First-principles data

PBE0-D3(BJ)//ωB97X-D3(BJ) gives the gas-phase ion-pair formation e⁻ + SnH2Br2 → SnHBr2⁺ + H⁻ + e⁻ (remark: not checked against measurements) a thermochemical threshold energy at 0 K of 10.22 eV.
ωB97M-V//ωB97X-D3(BJ) predicts that the gas-phase ion-pair formation e⁻ + ZnMe(CH2Ph) → ZnMe⁻ + CH2Ph⁺ + e⁻ (remark: not checked against measurements) has a thermochemical threshold energy at 0 K of 8.99 eV.
CCSD(T)//ωB97X-D3(BJ) gives the gas-phase dissociative ionization e⁻ + MoOS2 → MoS2⁺ + O + 2 e⁻ (remark: not checked against measurements; some of this molecule's thresholds have a large triples correction; spin-contaminated) a thermochemical threshold energy at 0 K of 13.96 eV.
PBE0-D3(BJ)//ωB97X-D3(BJ) predicts that the gas-phase electron–ScI$_2$(OH) collision process yielding the ScI(OH)⁺ fragment ion, a neutral I atom and 2 free electrons (remark: not checked against measurements) has a thermochemical threshold energy at 0 K of 10.23 eV.
CCSD(T)//ωB97X-D3(BJ) gives the reaction As(SH)$_2$(g) + e⁻ → As(SH)(g) + SH⁻(g) (remark: not checked against measurements) a thermochemical threshold energy at 0 K of 0.22 eV.
B2GP-PLYP-D3(BJ)//ωB97X-D3(BJ) gives the gas-phase dissociative electron attachment e⁻ + Ti(OEt)2 → Ti(OEt) + OEt⁻ (remark: not checked against measurements; a ground state's spin is unsure) a thermochemical threshold energy at 0 K of 3.50 eV.
r²SCAN-D4//ωB97X-D3(BJ) gives the reaction MnBr(CO)3(g) + e⁻ → Mn(CO)3⁺(g) + Br⁻(g) + e⁻ (remark: not checked against measurements) a thermochemical threshold energy at 0 K of 7.77 eV.
r²SCAN-D4//ωB97X-D3(BJ) gives the gas-phase dissociative electron attachment e⁻ + Ti(NMe2) → Ti⁻ + NMe2 (remark: not checked against measurements; a ground state's spin is unsure) a thermochemical threshold energy at 0 K of 2.64 eV.
ωB97M-V//ωB97X-D3(BJ) gives the gas-phase dissociative electron attachment e⁻ + AlBr3(PMe3) → AlBr3⁻ + PMe3 (remark: not checked against measurements) a thermochemical threshold energy at 0 K of 0.12 eV.
PBE0-D3(BJ)//ωB97X-D3(BJ) gives the H⁻ + CH$_2$F⁺ ion-pair channel of gas-phase CH$_3$F under electron impact (remark: not checked against measurements) a thermochemical threshold energy at 0 K of 12.70 eV.
ωB97M-V//ωB97X-D3(BJ) predicts that the electron-attachment-induced fragmentation of vapor-phase RuH$_2$Cl$_2$ into RuH$_2$Cl⁻ and neutral Cl (remark: not checked against measurements) has a thermochemical threshold energy at 0 K of 1.23 eV.
PBE0-D3(BJ)//ωB97X-D3(BJ) gives the electron-attachment-induced fragmentation of vapor-phase TeO$_2$F$_2$ into TeO$_2$F⁻ and neutral F (remark: not checked against measurements) a thermochemical threshold energy at 0 K of -0.96 eV.
PBE0-D3(BJ)//ωB97X-D3(BJ) gives the gas-phase dissociative electron attachment e⁻ + GaHMe → GaMe + H⁻ (remark: not checked against measurements) a thermochemical threshold energy at 0 K of 1.02 eV.
ωB97M-V//ωB97X-D3(BJ) predicts that the gas-phase dissociative electron attachment e⁻ + RhCp(CO)(SMe2) → RhCp(CO)⁻ + Me2S (remark: not checked against measurements) has a thermochemical threshold energy at 0 K of 0.22 eV.
ωB97M-V//ωB97X-D3(BJ) predicts that the gas-phase dissociative ionization e⁻ + IrCl2(NH2) → IrCl(NH2)⁺ + Cl + 2 e⁻ (remark: not checked against measurements) has a thermochemical threshold energy at 0 K of 11.89 eV.
r²SCAN-D4//ωB97X-D3(BJ) gives the gas-phase dissociative ionization e⁻ + GaMe2(GeH3) → GaMe(GeH3) + CH3⁺ + 2 e⁻ (remark: not checked against measurements) a thermochemical threshold energy at 0 K of 13.05 eV.
r²SCAN-D4//ωB97X-D3(BJ) gives the ionizing collision of an electron with a free H$_2$SO$_4$ molecule producing HOSO$_3$ + H⁺ + 2e (parent molecule: sulfuric acid) (remark: not checked against measurements) a thermochemical threshold energy at 0 K of 17.85 eV.
ωB97M-V//ωB97X-D3(BJ) predicts that the gas-phase dissociative ionization e⁻ + PMe → P + CH3⁺ + 2 e⁻ (remark: not checked against measurements) has a thermochemical threshold energy at 0 K of 12.53 eV.
ωB97M-V//ωB97X-D3(BJ) predicts that the gas-phase dissociative ionization e⁻ + AlMe2(NCO) → AlMe(NCO)⁺ + CH3 + 2 e⁻ (remark: not checked against measurements) has a thermochemical threshold energy at 0 K of 10.36 eV.
CCSD(T)//ωB97X-D3(BJ) gives the gas-phase dissociative ionization e⁻ + SiF(NH2)2 → Si(NH2)2⁺ + F + 2 e⁻ (remark: not checked against measurements) a thermochemical threshold energy at 0 K of 12.81 eV.
PBE0-D3(BJ)//ωB97X-D3(BJ) predicts that the gas-phase dissociative ionization e⁻ + SiMe2(NHSiMe3) → SiMe(NHSiMe3) + CH3⁺ + 2 e⁻ (remark: not checked against measurements) has a thermochemical threshold energy at 0 K of 12.27 eV.
r²SCAN-D4//ωB97X-D3(BJ) gives the gas-phase dissociative ionization e⁻ + AsH2Ph → AsH2 + Ph⁺ + 2 e⁻ (remark: not checked against measurements) a thermochemical threshold energy at 0 K of 11.11 eV.
r²SCAN-D4//ωB97X-D3(BJ) gives the gas-phase dissociative electron attachment e⁻ + NHSiMe3 → SiMe3⁻ + NH (parent molecule: trimethylsilylaminyl radical) (remark: not checked against measurements) a thermochemical threshold energy at 0 K of 3.15 eV.
B2GP-PLYP-D3(BJ)//ωB97X-D3(BJ) predicts that the ionizing electron–WO$_2$(NH$_2$) collision producing WO$_2$ + NH$_2$⁺ + 2e in the gas phase (remark: not checked against measurements) has a thermochemical threshold energy at 0 K of 15.74 eV.
ωB97M-V//ωB97X-D3(BJ) predicts that the gas-phase dissociative electron attachment e⁻ + CoCp(C2H4) → Co(C2H4) + Cp⁻ (remark: not checked against measurements; a ground state's spin is unsure; spin-contaminated) has a thermochemical threshold energy at 0 K of 2.18 eV.
PBE0-D3(BJ)//ωB97X-D3(BJ) gives the gas-phase ion-pair formation e⁻ + ZnMe(OPh) → ZnMe⁺ + OPh⁻ + e⁻ (remark: not checked against measurements) a thermochemical threshold energy at 0 K of 8.18 eV.
B2GP-PLYP-D3(BJ)//ωB97X-D3(BJ) predicts that the gas-phase electron–CF$_3$SO$_3$H collision process yielding the CF$_2$SO$_2$OH⁺ fragment ion, a neutral F atom and 2 free electrons (parent molecule: trifluoromethanesulfonic acid) (remark: not checked against measurements) has a thermochemical threshold energy at 0 K of 14.12 eV.
ωB97M-V//ωB97X-D3(BJ) predicts that the gas-phase electron–AlH(NH$_3$) collision process yielding the Al(NH$_3$)⁺ fragment ion, a neutral H atom and 2 free electrons (remark: not checked against measurements) has a thermochemical threshold energy at 0 K of 7.86 eV.
ωB97M-V//ωB97X-D3(BJ) gives the ionizing collision of an electron with a free BF$_3$(NH$_3$) molecule producing BF$_2$(NH$_3$) + F⁺ + 2e (remark: not checked against measurements) a thermochemical threshold energy at 0 K of 24.85 eV.
B2GP-PLYP-D3(BJ)//ωB97X-D3(BJ) predicts that the gas-phase dissociative electron attachment e⁻ + SnH3Ph → SnH2Ph + H⁻ (remark: not checked against measurements) has a thermochemical threshold energy at 0 K of 2.60 eV.
r²SCAN-D4//ωB97X-D3(BJ) gives the Mo(CO)5⁺ + H + 2e⁻ channel in electron ionization of gaseous MoH(CO)5 (remark: not checked against measurements) a thermochemical threshold energy at 0 K of 9.99 eV.
r²SCAN-D4//ωB97X-D3(BJ) predicts that the gas-phase dissociative ionization e⁻ + C2HF3 → CHF=CF + F⁺ + 2 e⁻ (parent molecule: trifluoroethylene) has a thermochemical threshold energy at 0 K of 22.87 eV.